{"formula": "baddeleyite-type hafnium(IV) oxide", "case": "defect pair of a silicon substitutional on hafnium and an yttrium substitutional on hafnium (Si_Hf–Y_Hf), charge 0, spin 1/2, about C1 symmetry, nucleus: Si with 5 O at 1.67 to 1.84 Å, part of the defect, 2.95 Å from the atom with the most spin", "xc": "DD-PBE0 on HSE06 geometries", "remark": "a lower, rearranged state exists", "spin-up minus spin-down electron count in the atom's Voronoi cell [electrons]": -0.004}
{"formula": "H interstitial in amorphous In-Hf-O (In:Hf = 5:1)", "case": "155-atom sample no. 6", "xc": "DD-PBE0 + transition-state theory with r²SCAN prefactors", "remark": "a learned potential made the glass; the activation energy is too high, to judge by measurements on In-Ga-Zn oxides", "activation energy of the defect's diffusivity at charge +1, 100 to 400 °C [eV]": 1.65, "base-10 logarithm of the diffusivity prefactor D0 in cm²/s in the +1 charge state, 100–400 °C": 0.2}
{"formula": "cerium-doped Hf0.5Zr0.5O2 in the polar Pca2_1 phase, Ce on 12.5% of cation sites", "case": "(111) film at +2% biaxial strain, one quasi-random Hf14Zr14Ce4O64 cell, lowest unconstrained path found for polarization reversal in 32 formula units", "xc": "HSE06 on r²SCAN+rVV10 geometries", "calculated band-gap energy (at the transition state) [eV]": 3.9}
{"formula": "Hf-substituted 2H-MoTe2 (P63/mmc, 4.17% of Mo replaced, N_Hf = 5.4×10²⁰ cm⁻³)", "case": "bulk layered crystal, periodic array of neutral dopants, at the undoped r2SCAN+rVV10 lattice, site symmetry mm2", "xc": "r²SCAN+rVV10", "remark": "not checked against measurements; another form is close in energy, and other methods may prefer it", "mean NN distance dNN of Hf [angstrom]": 2.822, "smallest interatomic separation between Hf and its nearest neighbors (NN) [angstrom]": 2.814, "length of the longest bond between hafnium and its nearest neighbours [angstrom]": 2.838, "Hf off-center displacement [angstrom]": 0.04, "total moment μ_tot per dopant [μ_B]": 1.98, "mean undoped-host bond length at the substitution site [angstrom]": 2.722}
{"formula": "bare TiN(100)", "case": "I atom (in H2ISi; bonded to Si, and to Ti of the surface) of the adsorbed product of the step SiH2I2 → SiH2I* + I*, coverage 0.86 per nm²", "xc": "r²SCAN on r²SCAN+rVV10 geometries", "remark": "the program warned about the relaxation's electronic state; the product may have lower forms", "I Bader charge (ground state) [e]": -0.56, "final-state partial charge on I from Bader analysis, including the charge of the core hole [e]": 0.00, "Bader electrons gained by the adsorbate upon core-hole creation (overestimates the charge transfer)": 0.55}
{"formula": "reaction SiH3CH3* → CH3* + SiH3* on Si-terminated tetragonal MoSi2(112) precovered with 6.5 CH3 per nm²", "case": "1.24 nm² cell", "xc": "rev-vdW-DF2", "remark": "this method missed its lab check on clean surfaces' barriers; the surface itself rearranges; the layer rearranges into a lower form than its reference; the layer has a lower arrangement that the search missed; the barrier may be far too high, as the path may not begin at the reactant's lowest pose; counts from the reactant's rearranged layer; the top may be too high, as its layer is in a higher form than the reactant's; may include a further rebuilding of the surface", "Ea from the adsorbed reactant [eV]": 2.90}
{"formula": "bare α-Al2O3 (1-102) substrate", "case": "surface Al atom (bonded to 5 O, and to O of the adsorbate; 0.2 Å below the adsorbate-free surface's top heavy atom; Al-O 1.80 to 2.09 Å, Al-adsorbate O 1.85 Å) beside reacted acetylacetone (enol) (split into C5H7O2 (on Al) and H (on O)), coverage 0.82 per nm²", "xc": "r²SCAN on r²SCAN+rVV10 geometries", "remark": "other products may be lower", "Al Bader charge (ground state) [e]": 2.52, "final-state partial charge on Al from Bader analysis, including the charge of the core hole [e]": 2.96}
{"formula": "gaseous V(O)Me3", "case": "name: trimethyloxovanadium", "xc": "G0W0@ωB97X-D3(BJ)//ωB97X-D3(BJ)", "remark": "not checked against measurements", "binding energy of the occupied level numbered 1 from the HOMO, degenerate sets counted once [eV]": 10.3, "binding energy of the occupied level numbered 2 from the HOMO, degenerate sets counted once [eV]": 10.8, "binding energy of the occupied level numbered 3 from the HOMO, degenerate sets counted once [eV]": 12.3, "binding energy of the occupied level numbered 4 from the HOMO, degenerate sets counted once [eV]": 12.5, "binding energy of the occupied level numbered 5 from the HOMO, degenerate sets counted once [eV]": 13.8, "binding energy of the occupied level numbered 6 from the HOMO, degenerate sets counted once [eV]": 14.3}
{"formula": "the reaction CH4* → CH3* + H* on Si/Ti-terminated Ti5Si3(0001)", "xc": "harmonic transition-state theory on optB88-vdW//rev-vdW-DF2", "remark": "the same calculation in rev-vdW-DF2 missed its lab check on barriers; the program warned about an electronic state", "log₁₀ of the forward rate constant kf (s⁻¹) at 200 °C": 7.4, "log₁₀ of the forward rate constant kf (s⁻¹) at 300 °C": 8.0, "log₁₀ of the forward rate constant kf (s⁻¹) at 400 °C": 8.5, "log10 of the site-normalized backward rate constant in s⁻¹ at unit coverages, 300 °C": -6.4, "log10 of the probability of reaction per surface impingement from the gas at 300 °C": -4.0}
{"formula": "Ge4Se3S", "sg": "P-1", "case": "Sn on S's site, an ordered alloy", "xc": "DD-RSH-CAM", "remark": "a further charge may be stable; a charge may not be stable", "q_max (stable charge states) [e]": 4}
{"formula": "wet-etch step in which HF in water breaks the Ge-O bond of the SiGe cluster model GeH(SiH3)2-OH", "case": "3 further explicit waters, etchant at 1 mol/L, associative path", "xc": "ωB97M-V/SMD//B3LYP-D4", "remark": "this method missed its lab check", "electronic energy change on forming the reactant complex from the isolated reactants [kJ mol⁻¹]": -32.9, "electronic energy of the first transition state (Ge–F bond formation with 4 hydrogen transfers) with respect to the isolated reactants [kJ mol⁻¹]": 8.9, "electronic energy of the intermediate (IM, adduct) relative to the separated-reactant asymptote [kJ mol⁻¹]": -49.7, "relative electronic energy of the product complex (separated reactants set to zero) [kJ mol⁻¹]": -48.8}
{"formula": "indium monoarsenide", "case": "interstitial magnesium atom (Mg_i), charge +2, no free-carrier scattering, 1e20 defects/cm³", "xc": "r²SCAN + T-matrix and Boltzmann transport", "remark": "this method missed its lab check on dopants that give free carriers; the defect's scattering is probably a little low; the host's gap nearly or wholly closes in this functional", "average phonon-defect relaxation rate 1/τ at 0.5 THz, force-constant change only [ns⁻¹]": 0.033, "average phonon-defect relaxation rate 1/τ at 1 THz, force-constant change only [ns⁻¹]": 1.5, "average phonon-defect relaxation rate 1/τ at 1.5 THz, force-constant change only [ns⁻¹]": 37, "average phonon-defect relaxation rate 1/τ at 2 THz, force-constant change only [ns⁻¹]": 77}
{"formula": "α-TeO2", "sg": "P41212", "case": "Se on O's site, with the pure elements as reservoirs", "xc": "r²SCAN with HSE06 band edges", "remark": "not checked against measurements", "formation energy ΔEf with the Fermi level at the center of the bandgap [eV]": 3.31, "energetically most favorable charge state, Fermi level halfway between VBM and CBM [e]": 0.00}
{"formula": "a Ge vacancy near the interface of GeO2 on Ge(001)", "case": "3.5 Å into the Ge from interface 1, at a site bonded to 4 Ge", "xc": "TASK", "remark": "one site in one model; not converged with the cell's size; the same calculation in HSE06 missed its lab check", "effective correlation energy U for defect charge q = -3 [eV]": 0.29}
{"formula": "wurtzite AlN with Mg on 25% of the cation sites and Hf on 25% of the cation sites, with the dopants filling adjacent basal planes in turn", "case": "stress-free, Al24Mg12Hf12N48 cell, uniform polarization reversal through the layered hexagonal structure", "xc": "r²SCAN+rVV10", "volume per cation at the transition state [Å³]": 23.44, "c/a (TS)": 1.360, "calculated band-gap energy (at the transition state) [eV]": 2.9}
{"formula": "amorphous Ga-Zn-O with Ga:Zn = 1:5", "case": "O atom (neighbours Ga at 1.89 Å (which has 4 O), Zn at 1.97 Å (3 O), Zn at 2.06 Å (4 O), Zn at 2.28 Å (5 O); 2.22 Å from the defect) at an O vacancy (charge +2; the missing O was bonded to 4 Zn; nearest metals Zn at 2.1 Å, Zn at 2.4 Å, Zn at 2.6 Å, Zn at 3.0 Å and Ga at 3.2 Å)", "xc": "LAK with a full core hole on r²SCAN geometries", "remark": "such values missed their lab check; a learned potential made the glass; includes a lasting rearrangement of the glass", "O K-edge NEXAFS onset shift referenced to the same atom without the defect [eV]": -0.24, "O K-edge absorption centroid shift relative to the same atom without the defect [eV]": -0.29}
{"formula": "amorphous In-Zn-O with In:Zn = 1:1", "case": "O atom (bonded to 3 In and 1 Zn; 3.55 Å from the defect) at an O vacancy (charge +2; the missing O was bonded to 3 In and 1 Zn; nearest metals Zn at 1.8 Å, In at 2.5 Å, In at 2.7 Å, In at 2.7 Å and Zn at 3.0 Å)", "xc": "r2SCAN", "remark": "not checked against measurements; a learned potential made the glass; includes a lasting rearrangement of the glass; without the cell's charged background, about 0.2 eV higher per unit of positive charge; with the core hole its sign may differ", "initial-state oxygen 1s core-electron binding energy minus its mean value in the film without defects [eV]": 0.45, "O 1s binding energy shift in the initial-state approximation, relative to the same atom without the defect [eV]": 0.12}
{"formula": "alpha-quartz silicon(IV) oxide", "case": "defect pair of a germanium substitutional on silicon and an oxygen-site vacancy (Ge_Si–V_O), net spin 1 μB at charge +1 and 0 μB at charge 0, in a metastable form at charge +1", "xc": "HSE06", "remark": "one charge is never the lowest (negative U); such values missed their lab check", "emission linewidth at 0 K for electron capture by the +1 charge state [eV]": 0.76}
{"formula": "amorphous In-Ga-Zn oxide (In:Ga:Zn = 5:1:6)", "case": "In atom (with a share of the trapped electrons; neighbours O at 2.14, 2.19, 2.23 and 2.35 Å; nearest metal Zn at 2.53 Å; 2.51 Å from the defect) at interstitial H (charge -1; as a hydroxyl; nearest metals Zn at 2.3 Å, Zn at 2.4 Å, Zn at 2.5 Å, In at 2.5 Å and Zn at 2.8 Å)", "xc": "HSE06 on r²SCAN geometries", "remark": "such values missed their lab check, which had only other elements; a learned potential made the glass; it may ionize in a larger cell; metals trap two of the electrons, and in HSE06 such forms are almost never as stable as charge +1", "quadrupole coupling constant C_Q of ¹¹⁵In [MHz]": -395, "asymmetry parameter of the nuclear quadrupole interaction": 0.72}
{"formula": "clean Al(111)", "case": "Cl atom (in Cl3W; bonded to W, and to Al of the surface; one of 3 alike) of the adsorbed product of the step WCl4* → WCl3* + Cl* (earlier: WCl5 dissociates at its bond to Cl), coverage 0.91 per nm²", "xc": "RPBE ΔSCF on r²SCAN+rVV10 geometries", "remark": "its lab check passed, but had no case like this; the product may have lower forms", "Cl 2p3/2 core-level binding energy relative to EF (calibrated against one experimental peak) [eV]": 198.99}
{"formula": "bare m-ZrO2(-111) surface", "case": "O atom (in C3H7O; bonded to C, and to Zr of the surface) of reacted Ti(OiPr)4 (split into C9H21O3Ti (on O and Zr) and C3H7O (on Zr)), coverage 0.56 per nm²", "xc": "PBEsol ΔSCF on r²SCAN+rVV10 geometries", "remark": "its lab check passed, but had no case like this; other products may be lower", "O 1s core-level binding energy (CLBE, from the surface's pre-adsorption vacuum level, aligned to one measured peak) [eV]": 535.41, "ΔBE(O 1s) vs. the substrate peak [eV]": 0.07}
{"formula": "bare Ti(0001)", "case": "surface Ti atom (bonded to 2 H and 9 Ti, and to C and N of the adsorbate; 0.3 Å above the adsorbate-free surface's top heavy atom; one of 2 alike) beside reacted SiMe3(NHSiMe3) (split into C6H12NSi2 (on Ti) and 7 × H (on Ti)), coverage 0.84 per nm²", "xc": "PBEsol ΔSCF on r²SCAN+rVV10 geometries", "remark": "its lab check passed, but had no case like this; other products may be lower", "Ti 2p3/2 core-level binding energy relative to EF (calibrated against one experimental peak) [eV]": 454.09, "ΔBE(Ti 2p3/2) vs. the substrate peak [eV]": 0.35}
{"formula": "Co(CH2CHCH2)(CO)2* fragmentation step giving Co(CH2CHCH2)(CO)* + CO* on a CoSi2(110) slab with an Co/Si mixed termination", "xc": "rev-vdW-DF2", "remark": "the saddle is mainly another motion than the bond's breaking", "d(Co–C) at the transition state for the bond being cleaved [angstrom]": 1.98, "imaginary frequency of the transition state (magnitude, rigid slab) [1/cm]": 26, "transition-state net Bader charge of the adsorbate [e]": -0.94, "ZPE correction to Ea,fwd [eV]": -0.04}
{"formula": "CuAu-I ordered InGaAs2", "sg": "P-4m2, tetragonal", "case": "defect pair of a tellurium substitutional on arsenic and an indium-site vacancy (Te_As–V_In), an ordered alloy, in its lowest form at each charge", "xc": "DD-r²SCAN", "remark": "not checked against measurements", "lowest of the three principal elastic dipole components, charge -1, Fermi level pinned to the VBM (positive = lattice dilation) [eV]": -12.1, "intermediate principal value of the elastic dipole tensor (positive = expansive) for charge state -1, Fermi level at the VBM [eV]": -5.3, "largest eigenvalue of the defect force-dipole tensor at charge -1, with the Fermi level at the valence band edge (positive when the defect expands the lattice) [eV]": -1.2}
{"formula": "amorphous In-Ga-O with In:Ga = 2:1", "case": "O atom (bonded to 1 In and 2 Ga; 3.37 Å from the defect) at an O vacancy (charge +2; the missing O was bonded to 2 In and 2 Ga; nearest metals In at 2.1 Å, Ga at 2.2 Å, In at 2.2 Å, Ga at 2.5 Å and Ga at 3.7 Å)", "xc": "r2SCAN", "remark": "such values missed their lab check; a learned potential made the glass", "¹⁷O C_Q [MHz]": 2.99, "asymmetry parameter of the nuclear quadrupole interaction": 0.83}
{"formula": "polar o-HfO2 with 3.12% of the cations replaced by Sr and 1.56% of the O sites left vacant as compensation", "case": "(001) film at +2% biaxial strain, one quasi-random Hf31SrO63 cell, uniform polarization reversal through the tetragonal structure", "xc": "HSE06 on r²SCAN+rVV10 geometries", "remark": "the tetragonal structure is no minimum here, so the path may pass by others", "calculated band-gap energy (at the transition state) [eV]": 5.7}
{"formula": "reaction Co(Me-amd)2* + O* → Co(Me-amd)* + CH3NC(CH3)(O)NCH3* on Co(0001)", "case": "Me-amd: N,N'-dimethylacetamidinate", "xc": "optB88-vdW//rev-vdW-DF2", "remark": "this method puts whole depositions too far uphill", "energy change of the surface reaction, each species adsorbed on its own [eV]": 1.40}
{"formula": "short-circuited TiN(111)/Hf0.5Zr0.5O2(001)/TiN(111) capacitor with a polar Pca2_1 film and Ti-terminated electrodes", "case": "8 cation planes thick, ordered alloy, rock-salt TiN strained to fit the film, abrupt single-domain model, polarization counted from cubic fluorite, with 1/2 O added and 1/2 H added for each outermost cation at its top interface, polarized away from the top interface", "xc": "r²SCAN+rVV10", "remark": "not checked against measurements; the film became distorted at an interface", "normalized out-of-plane polarization P/P_bulk in the middle of the film [%]": 95}
{"formula": "Hf atom dissolved interstitially in amorphous Ni60Nb40", "case": "relaxed from the largest voids, mean over sites", "xc": "r2SCAN", "remark": "a learned potential made the glass", "net Bader charge on Hf in the relaxed resting position [e]": 1.36, "VB(Hf), relaxed site [Å³]": 13.5, "magnetic moment on Hf at its relaxed site [μ_B]": 0, "minimum interatomic distance to Hf at its resting site [angstrom]": 2.52}
{"formula": "amorphous Ga-Zn-O with Ga:Zn = 5:1", "case": "O atom (neighbours Ga at 1.85 Å (which has 4 O), Ga at 1.88 Å (4 O), Ga at 1.93 Å (4 O); 2.43 Å from the defect) at an O vacancy (charge +2; the missing O was bonded to 3 Ga; nearest metals Ga at 2.0 Å, Ga at 2.1 Å, Ga at 2.7 Å, Ga at 2.7 Å and Zn at 3.2 Å), 1 eV broadening, energy scale calibrated to ZnO's measured peak", "xc": "r²SCAN with half a core hole", "remark": "such values missed their lab check; a learned potential made the glass", "oxygen K-edge photoabsorption onset (defined by σ reaching 0.25 Mb) [eV]": 532.84, "centre of gravity of the oxygen K-edge X-ray absorption spectrum over 528–548 eV [eV]": 539.15, "position of the 1st of 2 absorption peaks at the O K edge [eV]": 535.0, "E_peak (O K-edge XAS, 2nd of 2 peaks) [eV]": 538.0}
{"formula": "indium monophosphide", "case": "defect pair of an oxygen substitutional on phosphorus and an indium-site vacancy (O_P–V_In), charge -1, spin 1/2, about Cs symmetry, nucleus: P with 4 In at 2.56 to 2.57 Å, 4.05 Å from the atom with the most spin", "xc": "DD-PBE0 on HSE06 geometries", "remark": "the isotropic part lacks core polarization", "isotropic component of the phosphorus-31 hyperfine tensor [MHz]": 25.4, "dipolar ³¹P hyperfine coupling T (A∥ = A_iso + 2T) [MHz]": 15.5}
{"formula": "bixbyite In2O3", "sg": "Ia-3", "case": "C on O's site next to interstitial H, net spin 0 μB at charge +3 and 1 μB at charge +2, in a metastable form at charge +3", "xc": "HISS", "remark": "it has rearranged away from the named sites; one charge is never the lowest (negative U); from an extrapolated curve; such barriers missed their lab check, and real ones can be far lower", "classical thermal barrier for electron capture from the 1D configuration-coordinate model, starting charge state +3 [eV]": 0.02}